DFT results

Task: estimate the mBJ result for CuKH2 (#122).
Answer: calculated electronic band gap 2.85 eV

Q: What does DFT-PBEsol give for In4N3As (Pm) (on the lattice of In4N3P)?
A: The frequency of the lowest Γ-point optical mode (negative values denote imaginary frequencies) is 40.50 cm⁻¹.

Task: estimate the SCAN+rVV10 result for Al4Sc3Ge2 (#189).
Answer: volume per atom 17.8 Å^3/atom

Q: What does DFT-HSE06 give for HgCd4Se5 (#160) (pressure: 4 GPa)?
A: The volume per atom is 27.2 Å^3/atom.

Task: estimate the SCAN0 result for CdBeGeSO3 (#1) (remark: doubtful: the cell and its end members may not have kept one structure).
Answer: formation energy referenced to the I-4 phases of BeCdGeO4 and BeCdGeS4 7.002 meV per atom

Task: estimate the DFT-PBEsol result for CuAuBa2 (#225).
Answer: frequency of the lowest Γ-point optical mode (negative values denote imaginary frequencies) 52.19 cm⁻¹, electron-phonon coupling constant λ 0.651 and electronic mean free path ℓ at 300 K 4.111 nm

Task: estimate the WC result for CuAg2SbS4 (#121).
Answer: volume per atom 22.1 Å^3/atom

Q: What does DFT-PBEsol give for Sc2PBi (P63/mmc)?
A: The compression modulus is 82 GPa.

Q: What does DFT-PBEsol give for Ga3BP4 (#160)?
A: The elastic constant C13 is 47.02 GPa, the elastic constant C33 is 220.6 GPa, the elastic constant C44 is 55.02 GPa, the VRH Poisson's ratio is 0.240, the HV (empirical estimate) is 9.095 GPa and the polycrystalline longitudinal sound velocity is 6.651 km/s.

Task: estimate the DFT-r2SCAN result for Sr3PBr3 (#221).
Answer: volume per atom 34.0 Å^3/atom

Task: estimate the PET-OMAD-S (machine-learned potential) result for HfVInC (P-3m1).
Answer: volume per atom 15.1 Å^3/atom

Task: estimate the WC result for InAlCdS4 (#82).
Answer: average electron effective mass 0.27 m0

Q: What does rSCAN give for CuAg2AsS4 (#82) (remark: doubtful: it includes the strain energy of another functional's geometry)?
A: The enthalpy of formation is -0.20 eV/atom.

Q: What does PET-OMAD-S (machine-learned potential) give for Cu2MgSe2 (#166)?
A: The frequency of the lowest Γ-point optical mode (negative values denote imaginary frequencies) is 67.34 cm⁻¹.

Task: estimate the TASK result for Zn4CdMgTe6 (#156).
Answer: harmonic average of the effective mass of holes over crystal directions 0.422 m0

Q: What does DFT-r2SCAN give for Ni2BaP2 (#139) ((001) in-plane biaxial strain of +1.2%)?
A: The volume per atom is 18.6 Å^3/atom.